Simulation summary

With r²SCAN+rVV10, we obtain for CsAgScCl6 (space group C2) a spin splitting between the valence band edges of 0.33 eV and an opposite-spin conduction band edge above the CBM of 3.12 eV. Calculations on HfNi5Ge (space group P4/mmm) with r²SCAN yield a 5d-projected electron count per Hf site in the occupied bands of 3.2, a Hf 5d-band center vs. E_F (occupied states) of -3.46 eV, a 3d-projected electron count per Ni site in the occupied bands of 8.9, a Ni 3d-band center vs. E_F (occupied states) of -2.39 eV, a 4s-projected electron count per Ge site in the occupied bands of 1.5 and a Ge 4s-band center vs. E_F (occupied states) of -10.10 eV. Calculations on CrOSe (space group C2/m) with r²SCAN yield a Bader partial charge averaged over Cr sites of 1.62 e, a Bader partial charge averaged over O sites of -1.25 e and a Bader partial charge averaged over Se sites of -0.37 e. Calculations on BiGaO3 (space group Pmc2_1) with r²SCAN yield an elastic constant C11 of 226 GPa, an elastic constant C12 of 105 GPa, an elastic constant C13 of 86.3 GPa, an elastic constant C22 of 202 GPa, an elastic constant C23 of 39.3 GPa and an elastic constant C33 of 124 GPa. With r²SCAN, we obtain for V3CP (space group Cmcm) a CIE L* of 80, an a* of 0.00, a CIE 1976 b* coordinate of 7 and a chroma C* of 7. With r²SCAN+U, we obtain for NaPuMo2O8 (space group I-4) a Pu magnetic moment of 4.46 μB. With r²SCAN+rVV10, we obtain for C18H9Cl3FeI2 (space group P-1) an average volume of iron atoms by Bader partitioning of 10.1 Å3, an average volume of carbon atoms by Bader partitioning of 10.3 Å3, an average volume of hydrogen atoms by Bader partitioning of 6.6 Å3, an average volume of iodine atoms by Bader partitioning of 43.9 Å3 and an average volume of chlorine atoms by Bader partitioning of 29.6 Å3. Calculations on LaCuGa2 (space group Cmmm) with r²SCAN yield a shear modulus of elasticity of 46.8 GPa, a Young modulus of 118 GPa, a Poisson ratio (ν) of 0.26, a volumetric mass density of 6.96 g/cm^3, a K of 82.1 GPa and an elastic anisotropy index Aᵁ of 0.45.